{"compound": "TiAl3", "space_group": "I4/mmm", "system": "P trapped at a vacancy of Al, the lowest of the inequivalent Al sites", "method": "PBEsol on rescaled r2SCAN geometries", "remark": "not checked against measurements", "log₁₀ c_v for 50% P trapping at 100 °C (c_v in vacancies per host atom)": -63.2, "log₁₀ c_v for 50% P trapping at 400 °C (c_v in vacancies per host atom)": -35.3, "log₁₀ c_v for 50% P trapping at 800 °C (c_v in vacancies per host atom)": -22.4}
{"compound": "clean m-ZrO2 (-111) surface", "system": "etch step SF4(g) → F (on 1 Zr) + SF3 (on 1 O and 2 Zr) (SF4 breaking its S-F bond), 1.33 nm² cell", "method": "r2SCAN+rVV10", "HOMO level of the slab before the etch step (E_vac = 0) [eV]": -6.88, "pre-reaction lowest unoccupied energy level of the slab with respect to vacuum [eV]": -2.72, "Δμ_z per cell (surface with adsorbed products − initial surface, z pointing out of the surface) [e Å]": -0.16}
{"compound": "additional O atom in a-Ti47N33O20", "system": "in one cell, at the most stable site, with nearby atoms Ti 1.94, Ti 1.99, Ti 2.12 Å away, without zero-point energy", "method": "r2SCAN", "remark": "not checked against measurements; the glass itself settled at a site, which makes this unsure; a cell of the glass isn't fully settled; a most stable site has a host atom moved to another place, and a lower one may have been missed; a learned potential made the glass", "solution energy E_sol at the lowest-energy site (per atom, referenced to triplet O2 gas) [eV]": -4.65}
{"compound": "clean (100)-oriented tungsten surface", "system": "one impact of a neutral 25 eV He atom, incident along the normal, on a line that passes 1.45 Å from W at the top and 1.70 Å from W at the top, slab at 0 K, at the moment of the greatest force on the projectile", "method": "r2SCAN molecular dynamics", "remark": "one trajectory, not a mean", "net force on the projectile [eV/Å]": 63.1, "distance between the projectile and the nearest W atom [Å]": 1.09, "projectile depth below the topmost host atom (negative if above) [Å]": 0.76, "projectile kinetic energy [eV]": 5.48}
{"compound": "tantalum diboride", "space_group": "P6/mmm", "system": "C_i center, under 1 bar each of CH4 and H2, if no compound forms", "method": "r2SCAN", "remark": "not checked against measurements; the real crystal is probably full of vacancies, unlike this ideal one", "log10 of the equilibrium concentration of dissolved C in atoms per host atom at 100 °C": -84.1, "log10 of the equilibrium concentration of dissolved C in atoms per host atom at 400 °C": -44.3, "log10 of the equilibrium concentration of dissolved C in atoms per host atom at 800 °C": -25.6}
{"compound": "Li interstitial in a-NbN", "system": "relaxed from the largest voids, mean over sites", "method": "r2SCAN", "remark": "a learned potential made the glass", "net atomic charge of Li at its resting site from Bader analysis [e]": 0.86, "atoms-in-molecules (AIM) volume of Li at its stable site [Å3]": 2.8, "magnetic moment of Li at rest [μB]": 0, "nearest-neighbor distance of Li in the relaxed structure [Å]": 1.97}
{"compound": "aqueous cleavage of the Si-O bond of Si(C(CH3)3)(CH3)2-OSiH3 (a cluster model of a silylated oxide or low-k film) by acid hydrolysis with H3O⁺", "system": "3 further explicit waters, etchant at 1 mol/L, direct path with no adduct", "method": "PBE0-D3(BJ)/SMD//B3LYP-D4", "remark": "this method missed its lab check; the change with temperature is unreliable; probably too high, as the hydronium must stay beside the bond", "lg(k/s⁻¹) per bond from Eyring theory at 80 °C and c(etchant) = 1 mol/L": -5.9, "lg(k/s⁻¹) per bond from Eyring theory at 160 °C and c(etchant) = 1 mol/L": -4.1}
{"compound": "bare GaAs(001)-c(4×4) (β structure)", "system": "reaction Sb2(g) → Sb2* (adsorption of a growth species), 1.28 nm² cell", "method": "HSE06-D3(BJ)//r2SCAN+rVV10", "remark": "not checked against measurements; a bond of the slab itself opens; includes a rearrangement of the surface", "E_ads (negative for exothermic adsorption) [eV]": -2.53}
{"compound": "Si3N4 (amorphous, rearranged, with NH2 and NH)", "system": "recoil ejection of N from the surface, kick along the outward normal to the N atom, which has 3 N-Si bonds to the surface and lies 2.80 Å below the highest atom, 1.16 nm² cell at 0 K", "method": "r2SCAN", "remark": "not checked against measurements; a learned potential made the glass", "unrelaxed binding energy of N (cost of removal as a neutral atom, all atoms fixed) [eV]": 9.74}
{"compound": "amorphous In-Ga-Zn oxide (In:Ga:Zn = 2:1:1)", "system": "O atom (of a hydroxyl; neighbours Ga at 1.88 Å (which has 4 O), Ga at 1.92 Å (5 O); H at 0.981 Å; 0.98 Å from the defect) at interstitial H (charge +1; as a hydroxyl; nearest metals Ga at 2.4 Å, Ga at 2.6 Å, Ga at 2.8 Å, In at 3.1 Å and Zn at 3.1 Å), 1 eV broadening, energy scale calibrated to ZnO's measured peak", "method": "LAK with a full core hole on r2SCAN geometries", "remark": "such values missed their lab check; a learned potential made the glass", "oxygen K-edge XAS onset (0.25 Mb cross-section threshold) [eV]": 534.51, "absorption-weighted mean photon energy ⟨E⟩ at the O K edge from 528 to 548 eV [eV]": 539.81, "photon energy of the 1st of 2 absorption maxima at the oxygen K edge [eV]": 536.9, "O K-edge NEXAFS peak energy (2nd peak out of 2) [eV]": 541.5}
{"compound": "NaCl-type GaN with Cr substituting 8.33% of the cations", "system": "stress-free, one quasi-random Ga44Cr4N48 cell", "method": "HSE06 on r2SCAN+rVV10 geometries", "remark": "this method missed its lab check; an electronic state is unsure", "theoretical electronic band gap (counting any defect levels) [eV]": 2.15}
{"compound": "F elimination from adsorbed AlCl3F to adsorbed AlCl3 on Al-terminated Al3Ta(110) already carrying 8.6 F/nm²", "system": "1.4 nm² cell", "method": "RPBE//rev-vdW-DF2", "remark": "the surface itself rearranges; only an estimate, as no saddle converged; it binds differently on the clean surface", "change in transition-state energy from the clean surface, with both energies relative to the gas [eV]": 1.94}
{"compound": "gaseous V(NEtMe)4", "system": "name: tetrakis(ethylmethylamido)vanadium", "method": "binary-encounter-Bethe (BEB) theory on G0W0 levels//ωB97X-D3(BJ)", "remark": "not checked against measurements", "total electron-impact ionization cross section Q_ion(8 eV) [Å²]": 0.218, "total electron-impact ionization cross section Q_ion(10 eV) [Å²]": 1.62, "total electron-impact ionization cross section Q_ion(12 eV) [Å²]": 3.50, "total electron-impact ionization cross section Q_ion(15 eV) [Å²]": 8.74, "total electron-impact ionization cross section Q_ion(20 eV) [Å²]": 20.3, "total electron-impact ionization cross section Q_ion(30 eV) [Å²]": 36.7}
{"compound": "HZO", "space_group": "Pc", "system": "F_O-Y_Zr, polar orthorhombic phase, Hf and Zr in alternate (001) planes, charge 0, on the O site with 2 Zr at 2.04 to 2.16 Å and 1 Hf at 2.13 Å, atom: Hf with 6 O at 2.03 to 2.25 Å and 1 F at 2.17 Å, 2.2 Å from the defect", "method": "r2SCAN ΔSCF", "remark": "such values missed their lab check, which had only other elements; the frozen core may make Hf's shifts 10 to 20% too large", "E_B(Hf 4f) − E_B(Hf 4f, perfect crystal) [eV]": 0.18, "initial-state term of ΔE_B(Hf 4f) (defective minus perfect crystal) [eV]": 0.15, "final-state contribution to the Hf 4f core-level shift relative to the perfect crystal [eV]": 0.03}
{"compound": "silicon", "space_group": "Fd-3m", "system": "substitutional Tl on the Si site at a perfect screw dislocation, Burgers vector 1/2⟨110⟩, line along ⟨110⟩, core structure: glide set, reconstructed with a double period, one defect per 15.4 Å of line", "method": "r2SCAN", "nearest-neighbor distance of Tl at the dislocation core, charge state -1 [Å]": 2.54, "q_Löwdin(Tl) at the dislocation core, defect charge q = -1 [e]": -0.18, "distance from the dislocation core center to the most stable site, q = -1 [Å]": 0.9, "excess Voronoi volume, in the undecorated dislocation core, of the lowest-energy site for defect charge -1 [%]": 4.7}
{"compound": "zincite (zinc oxide)", "system": "Zn-site vanadium, charge +1, spin 1, about C3v symmetry, nucleus: Zn with 4 O at 1.95 to 2.04 Å, 3.22 Å from the atom with the most spin, mean of 3 alike", "method": "DD-PBE0 on HSE06 geometries", "remark": "the isotropic part lacks core polarization", "a_iso(⁶⁷Zn) [MHz]": 2.53, "⁶⁷Zn anisotropic hyperfine constant b (A∥ = a + 2b) [MHz]": 0.21}
{"compound": "CH occupying one Se site in an unsupported 1T-phase ZrSe2 monolayer", "method": "r2SCAN+rVV10", "remark": "a shallow level, mostly set by the cell's size; depends on the cell's size; one charge is never the lowest in HSE06 (negative U); such values missed their lab check", "(0/-) acceptor level above the valence band [eV]": 0.15, "(0/-) acceptor level below the conduction band [eV]": 0.69, "Fermi-level position of the 0/-1 charge-state transition, with the vacuum level as zero [eV]": -5.84}
{"compound": "bare rutile SnO2(110)", "system": "ordered monolayer of the carboxylic acid C5H10O2 (R-COOH → RCOO* + H*, R = butyl, H* on a surface anion), 3.11 molecules per nm², 2 per cell", "method": "rev-vdW-DF2", "remark": "this kind of calculation missed its lab check; sensitive to the slab's thickness", "monolayer thickness (top atom of the uncoated surface to top atom of the molecules, excluding H) [Å]": 3.7}
{"compound": "surface reaction SiH3N(CH3)2* → N(CH3)2* + SiH3* over Si-terminated tetragonal WSi2(112) pre-covered by 18.5 W atoms per square nanometre", "system": "1.24 nm² cell", "method": "harmonic transition-state theory on rev-vdW-DF2", "remark": "this method missed its lab check on clean surfaces' barriers; a pose with a barely broken bond is lower; an adsorbed state may be short-lived; it may split as it lands; the barrier may be too high, as the path starts above the reactants' lowest state; the layer is metastable; may be too fast, as any rise to the separated fragments isn't counted; further bonds break past the saddle", "log10 k_fwd (s⁻¹) at 200 °C": 3.1, "log10 k_fwd (s⁻¹) at 300 °C": 4.8, "log10 k_fwd (s⁻¹) at 400 °C": 5.9}
{"compound": "amorphous In-Zn oxide (In:Zn = 1:3)", "system": "In atom (bonded to 5 O; to 6 O without the defect; 2.66 Å from the defect) at an O vacancy (charge 0; the missing O was bonded to 3 In and 1 Zn; nearest metals In at 1.8 Å, In at 2.0 Å, Zn at 2.5 Å, In at 2.7 Å and In at 3.5 Å)", "method": "r2SCAN", "remark": "such values missed their lab check, which had only other elements; a learned potential made the glass; it may ionize in a larger cell", "¹¹⁵In C_Q [MHz]": 213, "η (EFG)": 0.75}
{"compound": "the aqueous conversion of [Pb(C2H3O2)2(H2O)] (roughly square pyramidal, singlet, ligand bound by 4 carboxyl O) to [Pb(C2H3O2)2] (pyramidal, with the ion at the apex, singlet, ligand bound by 4 carboxyl O)", "system": "balanced by liquid water; ligand, in any protonation state: acetate", "method": "PBE0-D3(BJ)/SMD//B3LYP-D4 with no outer waters", "remark": "not checked against measurements", "standard Gibbs energy difference (products − reactants) at 25 °C [kJ mol⁻¹]": 0.3}
{"compound": "F on O's site in amorphous In-Ga oxide (In:Ga = 1:5)", "system": "at an O site originally bonded to Ga at 1.84 Å, Ga at 1.84 Å, Ga at 1.92 Å, Fermi level at the conduction band minimum, against ½F2 and ½O2", "method": "r2SCAN", "remark": "a learned potential made the glass; not checked against measurements; one site in one model; it settled at another place or with other bonds; includes a lasting rearrangement of the glass", "ΔE_f (charge +1) [eV]": -0.20}
{"compound": "Ga vacancy near the Al2SiO5/GaN(0001) interface", "system": "1.5 Å into the GaN from interface 2, the N face, (000-1), of GaN against Al2SiO5, at a site bonded to 4 N", "method": "TASK", "remark": "one site in one model; a metastable level in HSE06; the same calculation in HSE06 missed its lab check", "trap energy E_T − E_V for the 0/-1 transition, with respect to the GaN valence band [eV]": 0.90}
{"compound": "molybdenum disilicide", "space_group": "I4/mmm", "system": "isolated 1.17 nm thick (001) slab, 9 atomic layers, both faces Si-terminated and cut 1.29 Å above the next Mo layer, with 9.7 N atoms/nm² adsorbed in an ordered layer on the top face, 300 K, current along [110]", "method": "r2SCAN", "remark": "not checked against measurements", "ballistic-limit G/W (chemical potential shift Δμ = -0.2 eV) [G₀/nm]": 4.84, "ballistic-limit G/W (chemical potential shift Δμ = -0.1 eV) [G₀/nm]": 5.32, "ballistic-limit G/W (chemical potential shift Δμ = +0.1 eV) [G₀/nm]": 6.92, "ballistic-limit G/W (chemical potential shift Δμ = +0.2 eV) [G₀/nm]": 7.18}
{"compound": "reaction Al(CH3)3* → Al(CH3)2* + CH3* on Rh(211) precovered with 1.7 hfac per nm²", "system": "1.78 nm² cell, hfac: hexafluoroacetylacetonate", "method": "harmonic transition-state theory on r2SCAN+rVV10//rev-vdW-DF2", "remark": "the same calculation in rev-vdW-DF2 missed its lab check on clean surfaces' barriers; the layer has a lower arrangement that the search missed; the layer rearranges into a higher form than its reference, and a lower one may exist; the search may have missed a lower arrangement of the layer; the slab's lower magnetic state isn't used; may be too fast, as any rise to the separated fragments isn't counted", "log₁₀ of the reaction probability per gas-surface collision at 300 °C, without blocking by the layer": 0.0}
{"compound": "α-alumina", "space_group": "R-3c", "system": "Mn_Al center, charge 0, spin 2, about C1 symmetry, nucleus: O with 3 Al at 1.83 to 1.94 Å and 1 Mn at 1.96 Å, 1.96 Å from the atom with the most spin", "method": "HSE06", "oxygen-17 hyperfine interaction tensor eigenvalue closest to zero [MHz]": -7.35, "¹⁷O principal hyperfine coupling constant (middle by magnitude) [MHz]": -8.29, "principal component of A(¹⁷O) with the largest absolute value [MHz]": -11.0, "core contribution to the ¹⁷O Fermi contact term [MHz]": 1.60}
{"compound": "gaseous GaMe(NEt2)", "system": "name: (diethylamido)(methyl)gallium", "method": "binary-encounter-Bethe (BEB) theory on G0W0 levels//ωB97X-D3(BJ)", "remark": "this method missed its lab check", "maximum total electron-impact ionization cross section [Å²]": 21.3}
{"compound": "low-density a-InGaZnO4 model with ρ = 5.53 g·cm⁻³", "system": "O atom (neighbours Ga at 1.81 Å (which has 4 O), Ga at 1.83 Å (4 O), In at 2.26 Å (3 O); 2.77 Å from the defect) at an O vacancy with one H 2.5 Å away (charge -1; as H on metal; the missing O was bonded to 4 In; the metals nearest to the vacant site are In at 1.9 Å, In at 2.0 Å, In at 2.5 Å, In at 2.7 Å and Ga at 3.6 Å)", "method": "HSE06 ΔSCF on r2SCAN geometries", "remark": "not checked against measurements; a learned potential made the glass; metals trap two of the electrons, and in HSE06 such forms are almost never as stable as charge +1; includes a lasting rearrangement of the glass; without the cell's charged background, about 0.2 eV higher per unit of positive charge", "O 1s BE shift vs. mean O BE of the defect-free film [eV]": 0.12}
{"compound": "substitution of C6H8N3O2⁻ for H2O in aqueous [Ce(H2O)8]³⁺ to form [Ce(C6H8N3O2)(H2O)7]²⁺", "system": "ligand, in any protonation state: L-histidinate", "method": "LC-ωPBE-D3(BJ)/SMD//B3LYP-D4 with no outer waters", "remark": "the same calculation in ωB97M-V/SMD missed its lab check; the method's mean absolute error on like measurements is 10.4 log units", "log10 of the complex formation constant at 25 °C": 10.5}
{"compound": "a-InZnO (In:Zn = 5:1)", "system": "O atom (bonded to 2 In and 1 Zn; 3.68 Å from the defect) at an O vacancy (charge 0; the missing O was bonded to 4 In; nearest metals In at 1.9 Å, In at 2.3 Å, In at 2.5 Å, In at 2.7 Å and Zn at 3.1 Å)", "method": "HSE06 on r2SCAN geometries", "remark": "such values missed their lab check; a learned potential made the glass; it may ionize in a larger cell", "oxygen-17 quadrupolar coupling C_Q [MHz]": 5.29}
{"compound": "amorphous Ga-Zn oxide (Ga:Zn = 2:1)", "system": "O atom (bonded to 3 Ga and 1 Zn; to 3 Ga without the defect; 2.61 Å from the defect) at interstitial H (charge -1; as a hydroxyl; nearest metals Ga at 2.4 Å, Zn at 2.7 Å, Ga at 2.8 Å, Ga at 3.0 Å and Ga at 3.0 Å)", "method": "HSE06 on r2SCAN geometries", "remark": "such values missed their lab check; a learned potential made the glass; metals trap two of the electrons", "oxygen-17 quadrupolar coupling C_Q [MHz]": 1.19}
{"compound": "initially bare Al(100), after adsorbing 6.3 I per nm²", "system": "removal of one surface atom as AlI(g), 1.27 nm² cell", "method": "RPBE//r2SCAN+rVV10", "remark": "not checked against measurements; a rebuilt layer, which a real surface needn't reach; an upper bound", "removal energy at the easiest site found, with any ligands taken from the surface [eV]": 1.47}